DFT results

amorphous Ga-Zn oxide (Ga:Zn = 5:1), Ga atom (neighbours O at 1.82, 1.84 and 1.86 Å; nearest metal Ga at 2.77 Å; 1.89 Å from the defect) at an O vacancy (charge +1; the missing O was bonded to 2 Ga and 1 Zn; nearest metals Ga at 1.9 Å, Ga at 1.9 Å, Zn at 2.6 Å, Ga at 3.1 Å and Ga at 3.3 Å) by LAK on r2SCAN geometries (remark: not checked against measurements; a learned potential made the glass; the isotropic part lacks core polarization; this form is never the stable one in HSE06) → ⁶⁹Ga Fermi-contact hyperfine constant 754 MHz, gallium-69 principal hyperfine value of least magnitude 693 MHz, ⁶⁹Ga hyperfine principal value (intermediate in magnitude) 697 MHz, ⁶⁹Ga hyperfine tensor eigenvalue of greatest magnitude 873 MHz
amorphous Ga-Zn oxide (Ga:Zn = 1:1), Ga atom (neighbours O at 1.85, 1.87 and 1.90 Å; nearest metal Zn at 2.98 Å; 1.88 Å from the defect) with the most spin in its sphere at an O vacancy (charge +1; the missing O was bonded to 3 Ga; nearest metals Ga at 1.9 Å, Ga at 2.3 Å, Zn at 2.8 Å, Ga at 3.0 Å and Zn at 3.4 Å) by r2SCAN meta-GGA (remark: not checked against measurements; a learned potential made the glass; this method's Ga and In couplings were 30 to 70% too small in two measured radicals; the isotropic part lacks core polarization; this form is never the stable one in HSE06) → ⁶⁹Ga Fermi-contact hyperfine constant 2802 MHz, gallium-69 principal hyperfine value of least magnitude 2728 MHz, ⁶⁹Ga hyperfine principal value (intermediate in magnitude) 2729 MHz, ⁶⁹Ga hyperfine tensor eigenvalue of greatest magnitude 2950 MHz
a-InGaZnO4 obtained at a quenching rate of 270 K ps⁻¹, Ga atom (neighbours O at 1.84, 1.86, 1.87 and 1.88 Å; nearest metal Zn at 2.97 Å; 4.47 Å from the defect) at an O vacancy (charge +1; the missing O was bonded to 1 Ga and 2 Zn; nearest metals Ga at 1.6 Å, Zn at 2.0 Å, Zn at 2.4 Å, Ga at 2.7 Å and Ga at 2.7 Å) by HSE06 on r2SCAN geometries (remark: not checked against measurements; a learned potential made the glass; this method's Ga and In couplings were 30 to 70% too small in two measured radicals; the isotropic part lacks core polarization; this form is never the stable one in HSE06) → ⁶⁹Ga Fermi-contact hyperfine constant 75.8 MHz, gallium-69 principal hyperfine value of least magnitude 72.5 MHz, ⁶⁹Ga hyperfine principal value (intermediate in magnitude) 73.1 MHz, ⁶⁹Ga hyperfine tensor eigenvalue of greatest magnitude 81.9 MHz
amorphous Ga2O3, Ga atom (neighbours O at 1.87, 1.93 and 1.96 Å; nearest metal Ga at 3.16 Å; 1.71 Å from the defect) with the most spin in its sphere at an O vacancy (charge +1; the missing O was bonded to 3 Ga; nearest metals Ga at 1.7 Å, Ga at 2.5 Å, Ga at 2.6 Å, Ga at 3.6 Å and Ga at 3.6 Å) by LAK on r2SCAN geometries (remark: not checked against measurements; a learned potential made the glass; the isotropic part lacks core polarization; this form is never the stable one in HSE06) → ⁶⁹Ga Fermi-contact hyperfine constant 4479 MHz, gallium-69 principal hyperfine value of least magnitude 4399 MHz, ⁶⁹Ga hyperfine principal value (intermediate in magnitude) 4399 MHz, ⁶⁹Ga hyperfine tensor eigenvalue of greatest magnitude 4639 MHz
In-Ga-O in the amorphous phase (In:Ga at. ratio 1:5), Ga atom (neighbours O at 1.80, 1.83 and 1.85 Å; nearest metal Ga at 2.89 Å; 2.4 Å from the defect) with the most spin in its sphere at an O vacancy holding one H (charge 0; as H on metal; the missing O was bonded to 3 Ga; nearest metals Ga at 1.8 Å, Ga at 1.8 Å, Ga at 2.4 Å, Ga at 3.4 Å and Ga at 3.5 Å) by LAK on r2SCAN geometries (remark: not checked against measurements; a learned potential made the glass; the isotropic part lacks core polarization; this form is never the stable one in HSE06) → ⁶⁹Ga Fermi-contact hyperfine constant 1113 MHz, gallium-69 principal hyperfine value of least magnitude 1043 MHz, ⁶⁹Ga hyperfine principal value (intermediate in magnitude) 1045 MHz, ⁶⁹Ga hyperfine tensor eigenvalue of greatest magnitude 1252 MHz